DFT results

[DFT (PBEsol)] Si2CGe in P3m1, No. 156, uniaxially strained by +2.4% along [11-20], zero transverse strain: mean nearest-neighbour (NN) spacing = 2.062 Å, shortest Si–neighbor distance in the first coordination shell = 1.898 Å, longest Si bond length in the first coordination shell = 2.354 Å
[DFT (PBE)] WTiO4 in Cmmm, No. 65, (001) in-plane biaxial strain of -1.2%: density of states within about 0.2 eV of the Fermi energy = 0.628 states/eV per atom, E_strained − E_unstrained = 4.056 meV atom⁻¹, mean in-plane normal stress in the tension-positive convention = -4.885 GPa